First-principles data

| Formula | Space group | System | Theory | Remark | Result |
|---|---|---|---|---|---|
| Al1 Cl6 In1 | C2, #5 | - | DFT (LDA) | doubtful | hole effective mass (harmonic mean over directions) 2.276 m_0 |
| C₁₆H₂₄Br₄CuN₂ | C2, #5 | on the lattice of C16H24Cl4CuN2 | HSE06+D3 | doubtful | hole effective mass (harmonic mean over directions) 3.963 m_0 |
| F4 P1 | P1, #1 | on the lattice of AsF4 | r2SCAN+D3(BJ) | doubtful | hole effective mass (harmonic mean over directions) 6.046 m_0 |
| C₆H₆N₄O₂ | P1̄, #2 | - | DFT (LDA) | doubtful | hole effective mass (harmonic mean over directions) 4.915 m_0 |
| Al3 Ga5 Se5 Te3 | P3m1, #156 | at 2 GPa | HSE06+D3 | doubtful: two programs disagree under rev-vdW-DF2 | hole effective mass (harmonic mean over directions) 0.307 m_0 |
| Ca2 Cu2 La1 Sc1 Se6 | Pm, #6 | - | DFT-r2SCAN | doubtful | hole effective mass (harmonic mean over directions) 0.911 m_0 |
| tetragonal calcium titanium trioxide | I4/mcm, #140 | +0.8% uniaxial strain along [100] | DFT-r2SCAN | doubtful | hole effective mass (harmonic mean over directions) 1.892 m_0 |
| carbonyl sulphide (COS) | R3m, #160 | -1% biaxial strain in the (10-10) plane | DFT (LDA) | doubtful | hole effective mass (harmonic mean over directions) 3.055 m_0 |
| Cd5 Mg1 Se6 | C222, #21 | - | DFT-r2SCAN | - | hole effective mass (harmonic mean over directions) 0.297 m_0 |
| C5H8F4N2O | C2/c | - | r2SCAN+D3(BJ) | doubtful | hole effective mass (harmonic mean over directions) 8.216 m_0 |
| Al3 As4 B2 Sb1 | Imm2, #44 | - | DFT-r2SCAN | doubtful | hole effective mass (harmonic mean over directions) 0.345 m_0 |
| As1 B2 Ga4 N4 P1 | Cm, #8 | - | DFT-PBEsol | doubtful | hole effective mass (harmonic mean over directions) 0.297 m_0 |
| Cd6 S2 Se1 Te3 | Cm, #8 | +2% biaxial strain in the (001) plane | mTASK | - | hole effective mass (harmonic mean over directions) 0.345 m_0 |
| SbSe2 | C2/m | +2% biaxial strain in the (001) plane | r2SCAN+D3(BJ) | - | hole effective mass (harmonic mean over directions) 0.226 m_0; E(ε) − E(0) 6.067 meV per atom; mean in-plane normal stress in the tension-positive convention 1.757 GPa |
| common salt (NaCl) | R3m, #160 | on the lattice of AgCl | HLE17 | doubtful | hole effective mass (harmonic mean over directions) 2.853 m_0 |
| B3 Ga4 N7 | R3, #146 | - | DFT-r2SCAN | - | hole effective mass (harmonic mean over directions) 0.556 m_0 |
| Al2 S1 Se1 | P2₁/m, #11 | - | DFT-r2SCAN | - | hole effective mass (harmonic mean over directions) 0.629 m_0 |
| As2 Cs1 Mg3 P1 Zn1 | Pmm2, #25 | -1.5% biaxial strain in the (010) plane, other dimensions held | DFT-PBEsol | - | hole effective mass (harmonic mean over directions) 0.368 m_0; median photon energy hν for optical transitions 3.837 eV; E(ε) − E(0) 3.090 meV per atom; mean in-plane normal stress in the tension-positive convention -1.323 GPa |
| Mg4Ge3Se5Te2 | R3m | -1% biaxial strain in the (0001) plane | mBEEF | - | hole effective mass (harmonic mean over directions) 0.915 m_0 |
| C₅H₄N₂O₃S₂ | P1̄, #2 | at 2 GPa | r2SCAN+rVV10 | - | hole effective mass (harmonic mean over directions) 1.557 m_0 |
| Cd2BiPS6 | Cmc21 | - | DFT-PBEsol | doubtful | hole effective mass (harmonic mean over directions) 0.884 m_0 |
| H46 N2 O2 Si20 Zn2 | P1̄, #2 | - | DFT (LDA) | doubtful | hole effective mass (harmonic mean over directions) 1.742 m_0 |
| C₃H₃BrO₂ | Cmc2₁, #36 | at 1 GPa | r2SCAN+rVV10 | - | hole effective mass (harmonic mean over directions) 4.854 m_0; median photon energy hν for optical transitions 8.824 eV |
| lithium aluminum diselenide (LiAlSe₂) | I4̄2d, #122 | -2.4% uniaxial strain along [100], other dimensions held | TASK | - | hole effective mass (harmonic mean over directions) 0.682 m_0 |
| yttrium(III) fluoride (YF₃) | P6₃/mmc, #194 | - | BEEF-vdW | - | hole effective mass (harmonic mean over directions) 2.568 m_0 |
| Ga4B3P7 | Imm2 | - | DFT-PBEsol | - | hole effective mass (harmonic mean over directions) 0.252 m_0 |
| Mg2 Pb1 S3 | P3̄m1, #164 | - | SCAN | - | hole effective mass (harmonic mean over directions) 0.418 m_0 |
| As3 Sb1 Se6 | P2₁/m, #11 | +1.6% uniaxial strain along [100], other dimensions held | r2SCAN+D3(BJ) | - | hole effective mass (harmonic mean over directions) 0.539 m_0; E(ε) − E(0) 0.782 meV per atom; longitudinal stress in uniaxial tension (+) or compression (−) 0.661 GPa |
| PbMnWO6 | P312 | - | vdW-DF-C09 | - | hole effective mass (harmonic mean over directions) 0.596 m_0; maximum site-projected spin moment 2.677 Bohr magnetons |
| Be2 S7 Zn5 | R3m, #160 | - | DFT-r2SCAN | - | hole effective mass (harmonic mean over directions) 0.564 m_0 |
| Hf1 O6 Si2 | C222, #21 | - | DFT-r2SCAN | doubtful | hole effective mass (harmonic mean over directions) 2.282 m_0 |
| Ge1 Hf2 O8 Zr1 | C2/m, #12 | - | DFT-r2SCAN | - | hole effective mass (harmonic mean over directions) 2.030 m_0 |